Calculations on CaCrF₆In in P312 with PBEsol yield an enthalpy of formation of -2.8 eV per atom.
With PET-OMat-S (machine-learned potential), we obtain for AgHfMgZr in P4mm an enthalpy of formation of -0.1 eV per atom.